Simulation summary

According to hybrid DFT (HSE06), an O vacancy near the interface of amorphous La2O3 on amorphous HfO2 (4.9 Å into the amorphous La2O3 from interface 1, at a site bonded to 4 La) (remark: one site in one model; the defect moves or rebonds away from this site; not converged with the cell's size; a lower structure may be missing; this method missed its lab check; includes rebonding) has a vertical level above valence band of amorphous La2O3 (charge +2 to +1) of 4.59 eV, a vertical level above valence band of amorphous La2O3 (charge +1 to +2) of 2.32 eV and a mass-weighted displacement ΔQ between the charge states (+2/+1) of 15.9 amu^½ Å. At the hybrid DFT (HSE06) level, oxygen vacancy near the a-La₂O₃/a-SiO₂ interface (a-SiO₂ side, 4.6 Å from interface 2, site with 2 Si nearest neighbors) (remark: one site in one model; a metastable level; includes a wider rearrangement of the stack; not converged with the cell's size; this method missed its lab check; includes rebonding) shows a vertical level above valence band of amorphous La2O3 (charge +1 to 0) of 4.68 eV, a relaxation energy after the vertical transition (charge +1 to 0) of 4.55 eV and a mass-weighted displacement ΔQ between the charge states (+1/0) of 26.3 amu^½ Å.